With r2SCAN, we obtain for LaAl<sub>4</sub> in I4/mmm, no. 139 (lattice parameters set to Mg<sub>4</sub>La values) (remark: doubtful) a Drude ħω_p (ab-plane component) of 4.802 eV and a bare c-axis plasma frequency ω<sub>p</sub>,c of 6.072 eV. With PBEsol, we obtain for InRhIrTi in I-4m2, no. 119 (remark: doubtful) a Drude ħω_p (ab-plane component) of 2.098 eV. With PBEsol, we obtain for VZrN in P3m1, no. 156 (remark: doubtful) a Drude ħω_p (ab-plane component) of 2.296 eV. With r2SCAN, we obtain for ZnCuPtTi in I-4m2, no. 119 (remark: doubtful) a Drude ħω_p (ab-plane component) of 4.071 eV. With r2SCAN, we obtain for AgHfSi in P-6m2, no. 187 (remark: doubtful) a Drude ħω_p (ab-plane component) of 2.641 eV. With r2SCAN, we obtain for Al<sub>2</sub>LaYSi<sub>2</sub> in P-3m1, no. 164 (lattice parameters set to CaLaAl<sub>2</sub>Si<sub>2</sub> values) (remark: doubtful) a Drude ħω_p (ab-plane component) of 3.208 eV. With LDA, we obtain for AuBa in R-3m, no. 166 a Drude ħω_p (ab-plane component) of 3.002 eV, a direction-averaged ρλ of 35.11 10⁻¹⁶ Ω m², a basal-plane resistivity scaling figure of merit (ρ<sub>0λ</sub>) of 36.01 10⁻¹⁶ Ω m² and an out-of-plane (c-axis) ρλ product of 33.45 10⁻¹⁶ Ω m². Calculations on Al<sub>3</sub>ZnSc<sub>2</sub> in R-3m, no. 166 with r2SCAN (remark: doubtful) yield a Drude ħω_p (ab-plane component) of 4.365 eV.